[GAM] Mn3Ni (Pm-3m, No. 221) (remark: doubtful): Voigt-Reuss-Hill Poisson ratio ν_VRH = 0.244, longitudinal wave speed cL in a polycrystal = 7.170 km/s, vt (polycrystal) = 4.172 km/s, Debye temperature from elastic constants = 628.4 K
[GGA-PBEsol] Ti2CuNi3Al2 (P-4m2, No. 115): near-Fermi-level density of states (DOS, window half-width ≈ 0.2 eV) = 0.717 states/eV per atom, modulus of rigidity (Hill average) = 67.98 GPa, VRH Young's modulus = 180.2 GPa, C11 = 292.0 GPa, C12 = 78.20 GPa, C13 = 148.0 GPa
[GGA-PBEsol] LuIn6GaN8 (P3m1, No. 156): C33 = 228.7 GPa, C44 = 45.06 GPa, Voigt-Reuss-Hill Poisson ratio ν_VRH = 0.330, longitudinal wave speed cL in a polycrystal = 5.388 km/s, vt (polycrystal) = 2.716 km/s, Debye temperature from elastic constants = 366.9 K
[mBJ] Ba2SnS3 (P-3m1, No. 164): hole effective mass (harmonic mean over directions) = 1.716 mₑ